Computed values

monoclinic RbK₄F₅(100) slab (No. 12), 11.0 Å thick layer by HSE06 => ionization energy 6.6 eV
rhombohedral CdAlSbS(11-20) slab (No. 160), 10.6 Å thick layer by PBEsol => ionization energy 5.1 eV
rhombohedral Ga₅NP₃As(11-20) slab (No. 160), 7.5 Å thick layer by r2SCAN => ionization energy 5.5 eV
CaF2 (Fm-3m), (311) surface, 8.2 Å film by HSE06 => ionization energy 8.5 eV; vs measured: CaF2 (Fm-3m): ionisation energy = 11.96 eV (printed as work function, counted from valence band top)
monoclinic AgInSTe(010) slab (No. 9), 8.6 Å thick layer by LDA => ionization energy 5.7 eV
Pb3SnSe4, (110) film, about 12 Å thick ({100} on the underlying cubic axes) by PBEsol => ionization energy 4.2 eV
monoclinic Pt₃TeS₂Se₃ (No. 8), free-standing 2D crystal, number of layers: 3 by HSE06+D3(BJ) (remark: doubtful) => ionization energy 4.8 eV
orthorhombic BaMgS₂(010) slab (No. 59), 12.5 Å thick layer by PBEsol => ionization energy 4.6 eV
monoclinic bismuth triselenide(100) slab (No. 11), 14.4 Å thick layer by HSEsol => ionization energy 6.1 eV
orthorhombic Pb₂SnS₃(010) slab (No. 44), 8.8 Å thick layer by HSE06 => ionization energy 3.9 eV
orthorhombic MgCdZn₃Te₅(100) slab (No. 44), 8.8 Å thick layer by r2SCAN => ionization energy 5.5 eV
Li₃YAs₂, (10-10)-oriented slab, ca. 11 Å thick, in the ordered crystal's own setting, outermost Li sites occupied by Ag by HSE06 => ionization energy 5.1 eV
orthorhombic MgCd₂Hg₂Te₅(010) slab (No. 44), 9.2 Å thick layer by PBEsol => ionization energy 5.2 eV
zinc tetracyanidoborate, neutral carbon-on-nitrogen antisite (site 2 of 2) in a sheet, periodic cell with 19 atoms by r2SCAN (remark: doubtful) => ionization energy 9.9 eV
trigonal Ra₂SrPo₃(10-10) slab (No. 164), 17.4 Å thick layer by r2SCAN => ionization energy 4.3 eV
orthorhombic CdHgS₂(010) slab (No. 26), 14.3 Å thick layer by WC => ionization energy 5.8 eV
trigonal CsGeBiBr₆(11-20) slab (No. 149), 3.6 Å thick layer by PBEsol => ionization energy 6.1 eV
orthorhombic Ni₄ZnO₅(001) slab (No. 71), 21.9 Å thick layer by HSE06 (remark: not the ground state) => ionization energy 5.1 eV
orthorhombic Tl₂Cu₂SnSe₄(110) slab (No. 42), 4.0 Å thick layer by SOGGA => ionization energy 5.1 eV
CdI2-type silicon(IV) sulfide, free-standing 2D crystal, number of layers: 3 by LDA => ionization energy 6.5 eV
tetragonal KAgSe(100) slab (No. 129), 8.9 Å thick layer by HSE06 => ionization energy 4.0 eV
orthorhombic Ga₅PAs₄(100) slab (No. 44), 7.9 Å thick layer by HSE06@PBE => ionization energy 5.4 eV
rhombohedral MgPbS₂(11-20) slab (No. 166), 3.9 Å thick layer by PBEsol => ionization energy 5.4 eV
W₂S₃Te, free-standing 2D crystal by WC (remark: doubtful) => ionization energy 5.9 eV